Calculations on CsK2BiF6 (R3) (at 3 GPa) with CAM-B3LYP yield a volume of 19.7 Å³ per atom. With r2SCAN meta-GGA, we obtain for TiFe2Co2Au (Imm2) (remark: doubtful) a lowest optical phonon at the zone centre (negative if imaginary) of 117.5 cm⁻¹. Calculations on Ba₄Zn (I4/mmm, No. 139) with HSE06 hybrid DFT (remark: without LO-TO splitting) yield a highest zone-center phonon frequency of 92 cm⁻¹. Calculations on TaPtAl (F-43m, No. 216) (uniaxial strain ε = -3.6% along [110]) with PBEsol on HSE06 bands + SOC yield a hole mobility at 300 K (mean over directions) of 1098 cm²/(V s), a hole mobility at 300 K (along the stress) of 963.9 cm²/(V s) and a hole mobility at 300 K (across the stress, on average) of 1166 cm²/(V s). Calculations on Sb₂SnSe₅ (P1, No. 1) ((001) biaxial strain, ε = -0.8%) with rVV10 yield a volume of 33.0 Å³ per atom. Calculations on WMoPt2 (Pmmm) with optPBE-vdW yield a transverse speed of sound in a polycrystal of 2.799 km/s and an elastic Debye temperature of 371.3 K. Calculations on In2AlGaSe4 (P1) (+0.8% biaxial strain in the (001) plane) with optB88-vdW yield a computed smallest direct gap of 0.891 eV. Calculations on NbW2Si6 (C222) with N12 yield a density of states within about 0.2 eV of the Fermi level of 0.256 states/eV per atom. Calculations on In₂O₃ (Pnnm, No. 58) with DSH yield a computed smallest direct gap of 3.435 eV. As measured, In2O3 (cubic, Ia-3) has a band gap of 2.8 eV. Calculations on Ti₅MoN₆ (P-3m1, No. 164) with DFT-LDA yield a density of states within about 0.4 eV of the Fermi level of 0.481 states/eV per atom. With PET-MAD-S 1.6 (machine-learned potential), we obtain for BaCdAl₂Si (Imm2, No. 44) a shear modulus (Hill average) of 34.97 GPa, a Young's modulus (Hill average) of 86.66 GPa, a Poisson's ratio (Hill average) of 0.239, a longitudinal speed of sound in a polycrystal of 4.658 km/s, a transverse speed of sound in a polycrystal of 2.727 km/s and an elastic Debye temperature of 314.6 K. Calculations on GaAlAsSb (Pmc21) with PBEsol+D3(BJ) (remark: without LO-TO splitting) yield a highest zone-center phonon frequency of 363 cm⁻¹. With DFT-LDA, we obtain for TiAl₅ (C2/m, No. 12) a density of states within about 0.2 eV of the Fermi level of 0.690 states/eV per atom. With DFT (PBEsol), we obtain for Ga4As3Sb (I-42m) a volume of 24.0 Å³ per atom. With BEEF-vdW, we obtain for Ti₅Pd (Cmmm, No. 65) (uniaxial strain ε = +2% along [100]) a computed band gap of 0.00 eV. Calculations on CaHgO2 (R-3m) (+4.5% uniaxial strain along [11-20]) with HSE06 hybrid DFT yield a volume of 18.1 Å³ per atom. Calculations on SnSb₃ (Pmm2, No. 25) with r2SCAN meta-GGA yield a volume of 30.4 Å³ per atom. With SevenNet-l3i5 (machine-learned potential), we obtain for HfAu₂Ga (P4/mmm, No. 123) (remark: doubtful: it relaxed to a cell whose proportions differ from the given one's by over 8%) a formation energy of -0.38 eV per atom. Calculations on ordered Cd₀.₈Hg₀.₂S₀.₂Se₀.₈ (R3m, No. 160) (biaxially strained by +1.6% in the (0001) plane, cell otherwise fixed) with r2SCAN meta-GGA yield an energy relative to the unstrained cell of 5.249 meV/atom and a mean in-plane stress, positive in tension of 1.801 GPa. Calculations on SrSn₂Te₃ (P-3m1, No. 164) with DFT (PBEsol) yield a volume of 33.0 Å³ per atom. With N12, we obtain for AgPbSeF (P4/nmm, No. 129) ((001) biaxial strain, ε = -1%) an energy relative to the unstrained cell of 1.056 meV/atom and a mean in-plane stress, positive in tension of -0.779 GPa. Calculations on PtRhIn2 (P4/mmm) with HSE06 hybrid DFT yield a volume of 16.9 Å³ per atom. With HSE06 hybrid DFT, we obtain for ScVO₄ (P2/c, No. 13) a density of 4.327 g/cm³, a mean distance to the nearest neighbour of 1.813 Å, a lattice constant a of 4.745 Å, a lattice constant b of 5.272 Å, a lattice constant c of 4.942 Å and a β of the conventional cell of 96.89 °. In the lab, ScVO4 (I41/amd) shows a density of 3600 kg/m³. Calculations on CdIr₂Sn₂ (P-3m1, No. 164) with LDA+SOC (remark: doubtful: it includes the strain energy of another functional's geometry) yield a formation energy of -0.12 eV per atom.